DFT results

According to RPBE on rescaled r²SCAN geometries, cleavage fracture on a (111) plane decorated with Ti_Co substitutional defects in cobalt disilicide in Fm-3m, cubic (fluorite lattice, Ti sheet at 2.05 per nm² = 1 per 4 2D primitive cells, neutral cell, interplanar spacing at the cut 1.53 Å, Si termination on both cleaved faces) (remark: not checked against measurements) has a change in unrelaxed cleavage energy per Ti atom with respect to the pristine crystal of -0.53 eV, a critical stress σ_c for rigid cleavage, estimated at the r²SCAN peak-stress opening of 24.6 GPa and a relative change in peak traction compared with the pure crystal, estimated at the r2SCAN peak opening of -2.1 %.